DFT results

compound  space group  system  functional  ionization potential [eV]
(001) pyrite-type GeO2 surface  -  7.1 Å film  PBEsol+D3  7.96
(101) Bi2O2S surface  I4/mmm, #139  7.3 Å film  GGA-PBEsol  4.93
BN  -  thin (110)-oriented layer, about 9 Å thick  LDA  6.82
GeCr2SiTe6  R3, #146  2D sheet, 1 layer  PBE+D3(BJ)  4.82